First-principles data

an As vacancy near the interface of Al2O3 on In-terminated InAs(001) (8.2 Å into the InAs from interface 2, the lower cation-terminated (001) face of InAs against Al2O3, at a site bonded to 4 In) was studied in r2SCAN (remark: one site in one model; one charge is only metastable; a charge may be bound only by the small cell; the same calculation in HSE06 missed its lab check), where its thermodynamic charge-state transition energy (-1/-2) from the valence band top of InAs equals 1.01 eV.